DFT results

According to DFT-HSE06, substitutional C on the O site (C_O) in monoclinic hafnia in P21/c (on the O site with 4 Hf neighbours at a mean 2.20 Å, net spin 1 μB at charge -1 and 0 μB at charge -2) (remark: one charge is never the lowest (negative U); such values missed their lab check) has an emission width at 0 K (electron capture at charge -1) of 0.50 eV.